formula, case, method, remark, ¹⁷O C_Q [MHz]
amorphous phase of InGaZnO4 (270 K/ps quench), "O atom (bonded to 1 In, 1 Ga and 1 Zn; 2.85 Å from the defect) at an O vacancy holding one H (charge -1; as H on metal; the missing O was bonded to 2 In and 2 Zn; nearest metals Zn at 1.9 Å, In at 2.0 Å, In at 2.5 Å, Zn at 2.8 Å and In at 3.5 Å)", LAK on r2SCAN geometries, "such values missed their lab check; a learned potential made the glass; metals trap two of the electrons, and in HSE06 such forms are almost never as stable as charge +1; includes a lasting rearrangement of the glass", 5.29